Simulation summary

Task: estimate the r2SCAN+rVV10 result for a slab model of the orthorhombic Pca21 HfO₂ (011) surface (free-standing, 8 cation layers) (polar axis along c, under -1.5% biaxial strain, clean surfaces labeled by the as-cut polarization) (remark: not checked against measurements; the film left that phase as it relaxed, and what it became depends on the search).
Answer: excess stress per surface in the direction of the 5.15 Å cell edge (positive values tensile) -3.99 N/m, surface excess stress per side of the slab, at right angles to the 5.15 Å cell axis (negative if compressive) 11.64 N/m and per-face excess shear stress magnitude along the 5.15 Å cell vector 0.01 N/m